{"formula": "gaseous SiH2FBr", "case": "name: bromofluorosilane", "xc": "ωB97M-V//ωB97X-D3(BJ)", "VIE [eV]": 11.15, "adiabatic ionization energy (AIE) [eV]": 10.77}
{"formula": "gas-phase reaction Zr(NEt2)4 + HF → ZrF(NEt2)3 + HNEt2", "xc": "ωB97M(2)//PBE0-D3(BJ)", "remark": "not checked against measurements", "reaction enthalpy at 298 K [kJ/mol]": -128.6}
{"formula": "amorphous SiO₂ surface bearing 4.1 OH groups per nm²", "case": "WF6 adsorbed on a full inhibitor layer of acetic acid (bound by AcOH + OH* → C2H3O2* + H2O; 3.4 per nm²), 1.45 nm² cell, gas at 10 Pa", "xc": "transition-state theory on HSE06-D3(BJ)//r2SCAN+rVV10", "remark": "not checked against measurements; one patch of a glass that a learned potential made; the slab has a lower form; with estimated vibrations", "log10 of the fractional coverage of physisorbed or chemisorbed intact molecules in equilibrium with the gas at 400 °C, not counting reactions": -9.1}
{"formula": "t-phase HfO₂ (space group P42/nmc) with 12.5 cation% La and 12.5 cation% Ta", "case": "stress-free, one quasi-random Hf24La4Ta4O64 cell", "xc": "r2SCAN+rVV10", "remark": "the tetragonal cell is distorted, and is tetragonal only on average", "Bader charge of La (average) [e]": 2.16, "Bader charge of Hf (average) [e]": 2.73, "Bader charge of Ta (average) [e]": 3.00, "Bader charge of O (average) [e]": -1.35}
{"formula": "the gas-phase dissociative electron attachment e⁻ + Si(CH2tBu)(OMe)3 → Si(CH2tBu)(OMe)2 + OCH3⁻", "xc": "PBE0-D3(BJ)//ωB97X-D3(BJ)", "remark": "not checked against measurements", "thermochemical onset at 0 K [eV]": 3.56}
{"formula": "CaAg", "sg": "Cmcm", "case": "(111) top surface, current in that plane and perpendicular to [1-10], single crystal with fully diffuse surfaces", "xc": "r2SCAN + a Boltzmann size-effect model", "remark": "not checked against measurements; its bulk resistivity comes from a calculation that missed its lab check", "electrical resistivity as a 5 nm thin film at 295 K [micro-ohm cm]": 28.0, "electrical resistivity as a 10 nm thin film at 295 K [micro-ohm cm]": 19.6, "electrical resistivity as a 20 nm thin film at 295 K [micro-ohm cm]": 15.0}
{"formula": "atomic H adsorbed on fluorinated α-Al2O3(1-102), with 8.2 terminal F and 8.2 bridging F per nm²", "case": "coverage 0.82 per nm²", "xc": "r2SCAN+rVV10", "remark": "not checked against measurements; the surface is metastable, as it has a lower form", "adsorption energy, defined as E(adsorbate/surface) − E(surface) − E(free adsorbate) [eV]": -0.07, "E_ads (vs. ½ H₂) [eV]": 2.26}
{"formula": "AlN", "case": "Ta_{Al}, neutral, 2 unpaired electrons, 1e20 defects/cm³, 300 K, relaxation-time approximation", "xc": "HSE06 (partly with r2SCAN force constants) + T-matrix and Boltzmann transport", "remark": "the same calculation in r2SCAN missed its lab check; leaves out scattering by the defect's spin or reorientation", "vibrational frequency below which modes carry 50% of the phonon heat flux [THz]": 7.0, "phonon mean free path at 50% cumulative thermal conductivity [nm]": 42}
{"formula": "polar orthorhombic (Pca21) ZrO2 with Sc on 12.5% of the cation sites and F on 6.25% of the anion sites", "case": "stress-free, one quasi-random Zr28Sc4O60F4 cell, uniform polarization reversal with the polar and spacer layers swapping roles", "xc": "DFT (r2SCAN)", "remark": "the same calculation in r2SCAN+rVV10 missed its lab check; real films switch at far lower fields", "forward intrinsic coercive field (maximum-slope estimate from the switching path) [MV/cm]": 12.4, "ideal coercive field from the steepest point of the switching energy profile, backward [MV/cm]": 5.8}
{"formula": "zinc-blende GeSi", "sg": "F-43m", "case": "S on Ge's site, ordered model, charge +1, 1 unpaired electron, no free-carrier scattering, 1e20 defects/cm³", "xc": "r2SCAN + T-matrix and Boltzmann transport", "remark": "this method missed its lab check on dopants that give free carriers; leaves out scattering by the defect's spin or reorientation; rough, as its electronic state depends on the k-points; the real, disordered material conducts heat much less well; its structure depends on the supercell's size", "mode-averaged phonon-defect scattering rate at ν = 0.5 THz [ns⁻¹]": 0.032, "mode-averaged phonon-defect scattering rate at ν = 1 THz [ns⁻¹]": 0.59, "mode-averaged phonon-defect scattering rate at ν = 1.5 THz [ns⁻¹]": 4.0, "mode-averaged phonon-defect scattering rate at ν = 2 THz [ns⁻¹]": 24, "mode-averaged phonon-defect scattering rate at ν = 3 THz [ns⁻¹]": 54, "mode-averaged phonon-defect scattering rate at ν = 4 THz [ns⁻¹]": 64}
{"formula": "rock-salt ZrN", "case": "Si_{Zr}", "xc": "RPBE", "remark": "not checked against measurements", "relaxation volume ΔV_rel [Å3]": -5.7, "dE_f/dε for biaxial strain in the (001) plane, tension positive [meV/%]": 132, "slope of defect formation energy vs. axial tensile strain, uniaxial stress in the [100] direction [meV/%]": 54}
{"formula": "low-density amorphous InGaZnO₄ (5.24 g/cm³)", "case": "O atom (bonded to 1 In, 1 Ga and 1 Zn at 1.79 to 2.11 Å), defect-free, quenched sample 7", "xc": "LAK on r2SCAN geometries", "remark": "such values missed their lab check; a learned potential made the glass", "¹⁷O NMR quadrupolar coupling parameter C_Q [MHz]": 5.18}